With DFT (r2SCAN), we obtain for interstitial H in amorphous In-Si oxide (In:Si = 14:1) (charge +1, as a hydroxyl whose O is bonded to In at 2.15 Å, In at 2.15 Å, In at 2.62 Å, with the next O 1.56 Å from H) (remark: a learned potential made the glass; this method's wavenumbers just missed their lab check) a harmonic O-H stretch wavenumber of 2786 cm-1, a O-H bond length of 1.013 Å and a Bader charge of H of 0.63 e.

Calculations on a Te atom (in C5H14OSbSiTe; bonded to Si and Sb) of the adsorbed product of the step O-Sb(OEt)2* + Te(SiMe3)2 → O-Sb(OEt)(Te(SiMe3))* + SiMe3(OEt) (earlier: Sb(OEt)3 binds at O-H and loses OEt as EtOH) on α-cristobalite SiO2(101) with 4.9 single silanols per nm² (coverage 0.61 per nm²) with r2SCAN on r2SCAN+rVV10 geometries (remark: the product may have lower forms; less sure, as electrons probably drifted into a level that the hole pulls down) yield a Bader charge of Te (with the core hole, counting its charge) of -0.39 e and an adsorbate's gain of Bader electrons with the core hole (which overstates the charge transfer) of 0.13.

With r2SCAN ΔSCF, we obtain for the Ga–vacancy complex (Ga_Mg–v_O) in MgO (magnesium monoxide) (space group Fm-3m, no. 225) (charge +1, atom: O with 5 Mg at 2.09 to 2.12 Å and 1 Ga at 2.13 Å, 2.1 Å from the defect) (remark: such values missed their lab check) a core-level O 1s binding-energy shift (relative to the perfect crystal) of 0.31 eV, an initial-state part of the O 1s shift (relative to the perfect crystal) of 0.74 eV and a final-state (screening) part of the O 1s shift (relative to the perfect crystal) of -0.43 eV.

Calculations on an ordered monolayer of the silanetriol C12H25F3O3Si (O-H* + R-Si(OH)3 → O-Si(OH)2R* + H2O, R = 12,12,12-trifluorododecyl) on β-Si3N4(0001) with 6.0 OH and 6.0 NH per nm² (2 molecules per nm², 1 per cell) with rev-vdW-DF2 (remark: this kind of calculation missed its lab check; the silanes aren't cross-linked) yield a monolayer thickness (from the uncoated surface's top atom to the molecules', not counting H) of 8.4 Å.

With DD-PBE0 on HSE06 geometries, we obtain for Au substituting for Ga in cubic gallium monoarsenide (charge 0, spin 1, about C3v symmetry, nucleus: Ga with 4 As at 2.43 to 2.46 Å, 3.97 Å from the atom with the most spin, mean of 3 alike) (remark: the ground state is unsure; sensitive to the k-mesh; rough, as it's sensitive to the k-mesh; the isotropic part lacks core polarization) an isotropic ⁶⁹Ga hyperfine coupling a of 11.0 MHz and an axial ⁶⁹Ga hyperfine coupling b (A∥ = a + 2b) of 2.30 MHz.

Calculations on vacancy-mediated Sn diffusion in ZrC (zirconium(IV) carbide) (space group Fm-3m, no. 225) (substitutional on the C site, paired with V_C) with PBEsol on r2SCAN geometries (remark: not checked against measurements; activation energies built on it missed their lab check) yield a migration barrier (in all three dimensions) of 3.07 eV and a top of the highest hop in which the guest moves (above the lowest guest-vacancy pair) of 2.46 eV.

Calculations on an Al vacancy in the interfacial region of pseudomorphic Al0.25Ga0.75N on GaN(0001) (interface 2: N-polar GaN(000-1) in contact with Al0.25Ga0.75N, site 6.1 Å into Al0.25Ga0.75N with 4 N neighbours) with HISS (remark: one site in one model; the same calculation in HSE06 missed its lab check) yield an effective correlation energy U (charge -1) of 0.55 eV.

Calculations on P42/nmc tetragonal ZrO2, Sc on 12.5% of cation sites, compensating O vacancies on 3.12% of O sites (coherent with the (001) plane of the polar phase at +2% biaxial strain, in its own most stable orientation, one SQS supercell (Zr28Sc4O62)) with DFT (LDA) (remark: not checked against measurements; the tetragonal cell is distorted, and is tetragonal only on average) yield a calculated band gap (counting any defect levels) of 3.75 eV.

Calculations on Si_Hf near the a-HfO2/a-SiO2 interface (z = 0.3 Å into a-HfO2 (z = 0 at interface 2), bonding neighbors: 7 O) with HISS (remark: one site in one model; shallow levels aren't counted) yield a stable charge with the Fermi level at the VBM of amorphous HfO2 of 2 e and a stable charge with the Fermi level at the CBM of amorphous HfO2 of -2 e.

Calculations on initially clean monoclinic WO3(001) with 2.8 HCl per nm² adsorbed (surface unit cell of 1.08 nm²) with r2SCAN+rVV10 (remark: from a provisional projection) yield a mean H-O ICOHP (added H bonded to 1 O) of -8.88 eV and a mean H-O bond order ICOBI (added H bonded to 1 O) of 0.71.

Calculations on the reaction Ru(CH3)Cp(CO)2* → Ru(CH3)Cp(CO)* + CO* on Ru(0001) precovered with 1.9 (Cp) per nm² (1.59 nm² surface supercell) with RPBE//rev-vdW-DF2 (remark: the clean surface's value is doubtful; the top lies below the separated reactants or products) yield an energy of the transition state less that on the clean surface, both relative to the gas of 0.55 eV.

Calculations on a surface Al atom (bonded to 3 N, and to Cl of the adsorbate; 1.8 Å below the adsorbate-free surface's top heavy atom) beside intact adsorbed SiMe3Cl on AlN(0001) surface with three F atoms per four surface Al atoms (areal coverage of 1.00 per square nanometer) with HSE06 ΔSCF on r2SCAN+rVV10 geometries (remark: its lab check passed, but had no case like this; the slab has an unscreened polarization field; the slab's own field lowers the top's lines by roughly 0.55 eV against the substrate's; its calibration, in a metal, may not carry over; at best metastable, as a reacted form is lower; a bond of the surface opens) yield a core-level Al 2p3/2 binding energy (from the vacuum level of the adsorbate-free surface, calibrated to one measured line) of 80.54 eV.

Calculations on a hexagonal wurtzite Al0.67Sc0.33N(0001) slab between the Ti-terminated (111) surfaces of two TiN electrodes shorted together (8 cation planes thick, ordered alloy with zigzag chains of the rarer cation, rock-salt TiN strained to fit the film, abrupt single-domain model, with Nb in place of the metal of the electrode's first plane at its top interface) with r2SCAN+rVV10 (remark: not checked against measurements; the electrode is strained by up to 5.6%) yield a difference between the polarities in the two interfaces' mean electron barrier (polarized up minus down) of -0.09 eV, an energy difference between the polarities (polarized up minus down) of -0.29 J/m² and a voltage on the top electrode that makes both polarities equally stable (to first order) of 0.13 V.

Calculations on an O atom (bonded to 1 In and 3 Zn; 3.69 Å from the defect) at an O vacancy holding one H (charge +1; as H on metal; the missing O was bonded to 4 Zn; nearest metals Zn at 1.9 Å, Zn at 2.0 Å, Zn at 2.0 Å, Zn at 3.0 Å and Zn at 3.5 Å) in non-crystalline In-Zn oxide of metal composition In:Zn = 1:3 with HSE06 on r2SCAN geometries (remark: such values missed their lab check; a learned potential made the glass) yield a quadrupole coupling C_Q of ¹⁷O of 3.21 MHz.

With rev-vdW-DF2, we obtain for the reaction Rh(cod)(Cp)* + O* → Rh(cyclo[CCH2CH2CHCHCH2CH2CH])(Cp)* + OH* on Rh(211) precovered with 7.9 O per nm² (1.78 nm² cell, cod: 1,5-cyclooctadiene) (remark: this method missed its lab check on clean surfaces' barriers; the surface itself rearranges; the layer rearranges into a higher form than its reference, and a lower one may exist; an adsorbate's ring lies on the surface, and has nearly left its metal; the barrier may be too high, as the path starts above the reactants' lowest state) an activation barrier from the separately adsorbed reactants of 1.49 eV.

Calculations on the N–vacancy complex (N_C–v_Si) in 4H-carborundum (on a hexagonal C lattice site and a quasi-cubic Si lattice site, total spin moment 1 μB in the -2 charge state and 0 μB in the -3 charge state) with DD-r2SCAN (remark: such values missed their lab check) yield a relaxation energy (charge -2, from the geometry of charge -3) of 0.39 eV, a Huang Rhys factor (charge -2, from the geometry of charge -3) of 5.3, an effective phonon energy (charge -2, along the -2/-3 configuration coordinate) of 67 meV, a relaxation energy (charge -3, from the geometry of charge -2) of 0.43 eV, a Huang Rhys factor (charge -3, from the geometry of charge -2) of 5.4 and an effective phonon energy (charge -3, along the -2/-3 configuration coordinate) of 72 meV.